First-principles data

| compound | space group | system | measured | theory | remark | result |
|---|---|---|---|---|---|---|
| TiVO4 | Pnc2 | - | - | AM05 | - | average DOS within approximately ±0.4 eV of the Fermi level 0.434 states/eV per atom; spin polarization near EF 91.06 %; largest single-site spin moment (m_max) 0.749 Bohr magnetons |
| Ge3N8Si3 | C2, monoclinic | substitutional carbon impurity at the nitrogen site (site 2 of 4), 1 in 16 | - | PBE0@PBE | doubtful | calculated widest gap in the density of states around EF 2.950 eV |
| (010)-oriented CrN5Ti2Zr2 surface | Immm, orthorhombic | 6.5 Å film | - | GGA-PBEsol | - | average DOS within approximately ±0.2 eV of the Fermi level 0.401 states/eV per atom; spin polarization near EF 14.64 %; largest single-site spin moment (m_max) 2.528 Bohr magnetons |
| AlAs3GaIn | Pm, monoclinic | - | - | GGA-PBE | doubtful: it includes the strain energy of another functional's geometry | heat of formation -0.33 eV per atom |
| (110)-oriented CsCl-type RuZr surface | - | 13.7 Å film | - | LDA | - | average DOS within approximately ±0.2 eV of the Fermi level 0.608 states/eV per atom |
| LuRbSe2 | R-3m, rhombohedral | neutral rubidium vacancy defect, 28-atom cell | - | GGA-PBE | - | average outward relaxation of the first-neighbor shell around the defect 0.010 Å; largest host-atom relaxation distance 0.130 Å |
| (110)-oriented B2 AlIr surface | Pm-3m, cubic | 10.5 Å film | - | GGA-PBE | - | E_vac − EF 5.13 eV |
| (100)-oriented Cu6Ni surface | C2/m, monoclinic | 12.6 Å film | - | GGA-PBE | - | mean NN distance 2.505 Å; extent of the slab's atomic coordinates along the surface normal 11.79 Å; closest atom–atom distance 2.456 Å |
| AlGaSb2 | P3m1, trigonal | neutral antimony vacancy defect (next to 1 Al and 3 Ga), 36-atom cell | - | HSE | doubtful | total spin magnetic moment of the cell 1 Bohr magnetons |
| Mo3W | Cmmm, orthorhombic | - | - | WC | doubtful: it includes the strain energy of another functional's geometry | heat of formation 0.00 eV per atom |
| GeSc2SeTe3 | - | neutral germanium vacancy defect in a sheet, 28-atom cell | - | LDA | doubtful | E_vac − EF 5.82 eV |
| GeSiW | Cm, monoclinic | substitutional antimony impurity at the germanium site (site 3 of 5), 20% Sb | - | GGA-PBE | - | average DOS within approximately ±0.4 eV of the Fermi level 0.230 states/eV per atom |
| NbS2Se2W | P-6m2, hexagonal | neutral tungsten on the niobium site, 24-atom cell, from the pure elements | - | optB88-vdW | doubtful: it includes the strain energy of another functional's geometry | formation enthalpy 0.82 eV |
| In3AlO6 | R3 | neutral Al vacancy, 40-atom cell | - | GGA-PBEsol | - | average outward relaxation of the first-neighbor shell around the defect 0.208 Å; largest host-atom relaxation distance 0.235 Å |
| CSi3 | - | slab model of the (11-20) surface, about 8 Å thick | - | r²SCAN | - | E_vac − EF 4.77 eV |
| GeSi5 | Imm2, orthorhombic | substitutional gallium impurity at the silicon site (next to 2 Ge and 2 Si), 1 in 25 | - | GGA-PBE | - | substitution energy 0.51 eV |
| arsenic triselenide | - | 2D form | - | GGA-PBE | - | a 3.773 Å; unit-cell parameter b 9.727 Å; thickness d from the bottommost to the topmost atom 5.751 Å |
| (11-20)-oriented CdPbSeTe surface | R3m, rhombohedral | 6.4 Å film | - | r²SCAN | - | E_surf 0.24 J/m² |
| lithium zinc nitride | F-43m, cubic | substitutional magnesium impurity at the lithium site, 1 in 16 | - | GGA-PBE | - | substitution energy 1.20 eV |
| AsBr2KSn2 | P-6m2, hexagonal | - | - | GGA-PBEsol | - | a 4.167 Å; unit-cell parameter c 11.96 Å |
| AlCuTa | Amm2, orthorhombic | neutral copper on the aluminum site (next to 4 Al, 2 Cu and 6 Ta), 36-atom cell, from the pure elements | - | r²SCAN | - | formation enthalpy 0.72 eV |
| CaCo2As2 | I4/mmm | (101) surface, 3.7 Å film | - | SevenNet-l3i5 (machine-learned potential) | - | E_surf 0.93 J/m² |
| AgBr | F-43m | - | AgBr (Fm-3m): shear modulus = 8.7 GPa (treated as isotropic solid), Young's modulus = 25.3 GPa, Poisson's ratio = 0.401 (isotropic-solid value) | GGA-PBEsol | - | shear modulus (VRH average) 3.89 GPa; Hill-averaged Young's modulus 11.27 GPa; elastic stiffness c11 39.02 GPa; elastic stiffness c12 35.25 GPa; elastic stiffness c44 6.29 GPa; VRH Poisson's ratio 0.449 |
| AlGa6InN8 | P-42m, tetragonal | neutral gallium vacancy defect (site 2 of 3), 32-atom cell, from the pure elements | - | GGA-PBE | - | formation enthalpy 6.91 eV |